{"compound": "PdFeZr2Sb2", "space_group": "I-42d, #122", "system": "for T = 600 K", "method": "DFT-r2SCAN", "phonon thermal conductivity along the a axis [W/m·K]": 5.0, "κph ∥ b [W/m·K]": 5.0, "lattice thermal conductivity along the c axis [W/m·K]": 4.9}
{"compound": "TiHfO4", "space_group": "P2_12_12, #18", "method": "DFT-r2SCAN", "frequency of the strongest IR mode [cm-1]": 165, "intensity of the strongest IR band [km/mol]": 1323, "total IR intensity [km/mol]": 10354, "maximum polar-mode LO frequency ωLO [cm-1]": 800}